Simulation summary

* diffusion of the substitutional In–V_Ni complex along the [1-10]-axis Σ3 (112) symmetric tilt grain boundary of NiAl (CsCl type): DFT (r2SCAN) (remark: not checked against measurements) ΔE_seg (reference: same defect in bulk NiAl, negative = segregation favored) -1.14 eV
* diffusion of the pair of substitutional S and a vacancy on Ni sites along the coincidence interface of NiAl(110) with Ru(0001), matched at 8:15 surface cells, rotated by 30°, Ru strained by -0.2% and -2.2%: DFT (PBEsol) (remark: the same calculation in r2SCAN missed its lab check; an idealized interface) ΔE_seg (reference: same defect in bulk NiAl, negative = segregation favored) -2.25 eV
* diffusion of the interstitial O along the coincidence interface of NiAl(110) with O-terminated α-quartz SiO2(0001), matched at 15:8 surface cells, rotated by 30°, SiO2 strained by 2.9% and 0.8%: DFT (PBEsol) (remark: the same calculation in r2SCAN missed its lab check; an idealized interface; some host atoms leave their sites in the lowest form) ΔE_seg (reference: same defect in bulk NiAl, negative = segregation favored) -2.94 eV